r2SCAN meta-GGA run on RuNbB3 (Cmcm) finished: mass density = 7.98 g cm⁻³, energy relative to competing phases = -3 meV per atom, cohesive energy per atom = 6.86 eV/atom, Fermi-level density of states = 0.36 per eV per atom
r2SCAN+rVV10 run on NbSiTe6 (C2/m) finished: mass density = 6.42 g cm⁻³, energy relative to competing phases = 60 meV per atom, cohesive energy per atom = 3.54 eV/atom, Fermi-level density of states = 0.45 per eV per atom
r2SCAN meta-GGA run on Sc16Pt15MnO56 (R-3m) finished: mass density = 8.00 g cm⁻³, energy relative to competing phases = 3 meV per atom, cohesive energy per atom = 5.74 eV/atom
r2SCAN meta-GGA run on In3AsS2 (Pmma) finished: mass density = 4.61 g cm⁻³, energy relative to competing phases = 51 meV per atom, cohesive energy per atom = 3.20 eV/atom
r2SCAN meta-GGA run on trirutile Ta2MgO6, spin polarization neglected finished: mass density = 7.81 g cm⁻³, cohesive energy per atom = 6.99 eV/atom
r2SCAN meta-GGA run on Na3Sr2SbO6 (C2/m) finished: mass density = 4.41 g cm⁻³, energy relative to competing phases = 15 meV per atom, cohesive energy per atom = 4.40 eV/atom
r2SCAN+rVV10 run on wurtzite-stannite MnCu2SiSe4 finished: mass density = 5.11 g cm⁻³, energy relative to competing phases = 7 meV per atom, cohesive energy per atom = 3.91 eV/atom
r2SCAN+rVV10 run on La3InO6 (Cmc21) finished: mass density = 6.40 g cm⁻³, energy relative to competing phases = 42 meV per atom, cohesive energy per atom = 6.50 eV/atom